Q: What does hybrid DFT (HSE06) give for the (10-10) surface of ScGaN2 (R-3m) (5.4 Å film)?
A: The computed electronic band gap is 1.78 eV.